Computed values

- cubic Y2O3 (Ia-3), F on O's site next to Hf on Y's site, charge -1, spin 1/2, on the Y site with 6 O at a mean 2.28 Å, about C1 symmetry: DD-PBE0 on HSE06 geometries total net spin on fluorine atoms 0.00 electrons, total net spin on hafnium atoms 0.00 electrons, total net spin on oxygen atoms 0.37 electrons, total net spin on yttrium atoms 0.62 electrons